First-principles data

According to HSE06 hybrid DFT, a gallium-on-indium antisite in In$_{3}$GaO$_{6}$ (space group Ia$\bar{3}$) has a transition level above valence band (+2/0) of 0.68 eV and a transition level below conduction band (+2/0) of 2.07 eV.
At the HSE06 hybrid DFT level, a hydrogen interstitial in AgIn$_{5}$Se$_{8}$ (space group P$\bar{4}$2m) shows a transition level above valence band (+1/0) of 1.17 eV and a transition level below conduction band (+1/0) of 0.02 eV.